Simulation summary

Crystal  Method  Calculated band gap [eV]
enargite-type copper thiophosphate  HSE06 hybrid DFT  2.2